Simulation summary

## Rh (111)/C49-type TiSi2 (111)
r2SCAN+rVV10 results
remark: this method failed its lab check
equilibrium wetting angle θeq: 42 °

## CuAu (101)/CoSi2 (111)
r2SCAN+rVV10 results
equilibrium wetting angle θeq: 33 °

## Bi (0001)/anatase-type TiO2 (001)
r2SCAN+rVV10 results
remark: this method failed a lab check: a work of adhesion's change between two substrates
equilibrium wetting angle θeq: 55 °

## Cr (110)/C-terminated W2C (110)
r2SCAN+rVV10 results
equilibrium wetting angle θeq: 70 °

## Ti (0001)/Al-terminated Ti2AlC (0001)
r2SCAN+rVV10 results
remark: this method failed its lab check
equilibrium wetting angle θeq: 54 °

## Zn (0001)/HfSiO4 (101)
r2SCAN+rVV10 results
remark: this method failed a lab check: a work of adhesion's change between two substrates
equilibrium wetting angle θeq: 74 °

## Au (001)/Si-terminated RuSi (111)
r2SCAN+rVV10 results
equilibrium wetting angle θeq: 19 °

## Pt3Sn (111)/ZnO (10−10)
r2SCAN+rVV10 results
remark: this method failed a lab check: a work of adhesion's change between two substrates
equilibrium wetting angle θeq: 82 °